Calculated properties

Rb2Pu2O7 (Imma) / r2SCAN+U / opposite-spin valence band edge below the VBM 1.02 eV / fully spin-polarised energy range at the bottom of the conduction band 0.73 eV
CuSb2Xe2F16 (P21/c) / r2SCAN+U+rVV10 / opposite-spin valence band edge below the VBM 0.02 eV / fully spin-polarised energy range at the bottom of the conduction band 0.99 eV
C11H9Br3Cu2N2O2 (P-1) / r2SCAN+rVV10 / opposite-spin valence band edge below the VBM 0.03 eV / fully spin-polarised energy range at the bottom of the conduction band 1.71 eV
Li3Ca2IrO6 (C2/m) / r2SCAN meta-GGA / opposite-spin valence band edge below the VBM 0.30 eV / fully spin-polarised energy range at the bottom of the conduction band 2.43 eV
NaCaFeF6 (P321) / r2SCAN+U / opposite-spin valence band edge below the VBM 0.89 eV / fully spin-polarised energy range at the bottom of the conduction band 2.99 eV
Na2CaNiF6 (P2_1/c) / r2SCAN+U / opposite-spin valence band edge below the VBM 0.14 eV / fully spin-polarised energy range at the bottom of the conduction band 0.38 eV
InCmCl6 (C2) / r2SCAN+rVV10 / opposite-spin valence band edge below the VBM 0.52 eV / fully spin-polarised energy range at the bottom of the conduction band 0.01 eV
Cs4(O2)F3 (C2/c) / r2SCAN+rVV10 / opposite-spin valence band edge below the VBM 0.45 eV / fully spin-polarised energy range at the bottom of the conduction band 2.72 eV
C30H24CoN8O10 (P-1) / r2SCAN+rVV10 / opposite-spin valence band edge below the VBM 0.98 eV / fully spin-polarised energy range at the bottom of the conduction band 0.01 eV
LiUCl6 (C2) / r2SCAN+rVV10 / opposite-spin valence band edge below the VBM 0.90 eV / fully spin-polarised energy range at the bottom of the conduction band 0.29 eV
Li8PuS6 (R-3) / r2SCAN meta-GGA / opposite-spin valence band edge below the VBM 0.60 eV / fully spin-polarised energy range at the bottom of the conduction band 1.16 eV
LaNi2O4 (C2/c) / r2SCAN+U / opposite-spin valence band edge below the VBM 0.62 eV / fully spin-polarised energy range at the bottom of the conduction band 0.31 eV
FeCr2Ti3(PO4)6 (P1) / r2SCAN+U / opposite-spin valence band edge below the VBM 0.09 eV / fully spin-polarised energy range at the bottom of the conduction band 0.01 eV
Gd2MnSbO7 (Imma) / r2SCAN+U / opposite-spin valence band edge below the VBM 1.74 eV / fully spin-polarised energy range at the bottom of the conduction band 1.97 eV
Na6Cu9(PO4)8 (P-1) / r2SCAN+U / opposite-spin valence band edge below the VBM 0.26 eV / fully spin-polarised energy range at the bottom of the conduction band 0.13 eV
ZnNpF6 (Fm-3m) / r2SCAN+U / opposite-spin valence band edge below the VBM 1.52 eV / fully spin-polarised energy range at the bottom of the conduction band 0.40 eV
SrAgPuCl6 (P-31c) / r2SCAN+U / opposite-spin valence band edge below the VBM 0.73 eV / fully spin-polarised energy range at the bottom of the conduction band 1.48 eV
CeI2Br (P21/m) / r2SCAN+U / opposite-spin valence band edge below the VBM 0.01 eV / fully spin-polarised energy range at the bottom of the conduction band 0.87 eV
Na2TlCeI6 (R3) / r2SCAN+U / opposite-spin valence band edge below the VBM 0.18 eV / fully spin-polarised energy range at the bottom of the conduction band 0.89 eV
LiLaAmSbO6 (P-1) / r2SCAN meta-GGA / opposite-spin valence band edge below the VBM 1.86 eV / fully spin-polarised energy range at the bottom of the conduction band 2.41 eV
Cu2Mn3Sn(PO4)6 (P1) / r2SCAN+U / opposite-spin valence band edge below the VBM 0.96 eV / fully spin-polarised energy range at the bottom of the conduction band 0.01 eV
CsBaPuCl6 (P-31c) / r2SCAN+U / opposite-spin valence band edge below the VBM 1.97 eV / fully spin-polarised energy range at the bottom of the conduction band 1.67 eV
Mg2UMoO6 (R3) / r2SCAN+U / opposite-spin valence band edge below the VBM 1.67 eV / fully spin-polarised energy range at the bottom of the conduction band 0.26 eV
Mn4(P4O13)(PO4)(P2O7) (P-1) / r2SCAN+U / opposite-spin valence band edge below the VBM 0.62 eV / fully spin-polarised energy range at the bottom of the conduction band 1.28 eV